Simulation summary

DFT (PBEsol) gives CoSi2 (Cmce) a DOS near EF (about ±0.4 eV) of 0.296 states/eV per atom. DFT-LDA predicts that CsRbCl2 (P-3m1) (+3% biaxial strain in the (0001) plane) has an E(ε) − E(0) of 5.227 meV/atom and an average in-plane stress (σxx + σyy)/2 (tensile > 0) of 0.792 GPa. DFT (PBEsol) gives Cd4BeSe2Te3 (#8) (ε_[001] = -2%, uniaxial) a mean atomic volume of 28.7 Å3/atom. DFT-LDA predicts that MoS2 (Pa-3) (at 1.5 GPa) has a net magnetic moment μ of 0.25 μB per atom. MACE-MPA-0 (machine-learned potential) gives Al3Ga2InN6 (#8) (8 GPa) a mean atomic volume of 11.3 Å3/atom. r2SCAN meta-GGA gives LiBS2 (#156) (ε_[0001] = +1%, uniaxial) a hole effective mass mh* harmonically averaged over directions of 0.900 m0. HSE06@PBE gives Zn3S2Se (#21) (ε_[010] = -1.2%, uniaxial) a computed smallest direct gap of 2.008 eV. r2SCAN meta-GGA gives ordered Ta0.5Nb0.5N (#51) (ε_[010] = +1%, uniaxial) a computed electronic band gap of 0.00 eV. WC gives SnInPt (#115) a DOS near EF (about ±0.4 eV) of 0.330 states/eV per atom. DFT-LDA predicts that SnWSe4 (#187) has a DOS near EF (about ±0.2 eV) of 0.345 states/eV per atom, a Hill shear modulus of 22.21 GPa, a Hill-averaged Young's modulus of 59.00 GPa, a stiffness matrix element C11 of 130.6 GPa, a stiffness matrix element C12 of 36.53 GPa and a stiffness matrix element C13 of 39.54 GPa. LDA (VWN) gives LaBiTi2O6 (P4/mmm) (at 12 GPa) a DOS near EF (about ±0.2 eV) of 0.548 states/eV per atom. HSE06@PBE gives ordered Al0.75In0.25N (#139) (ε_[001] = +2.4%, uniaxial) a computed smallest direct gap of 4.734 eV.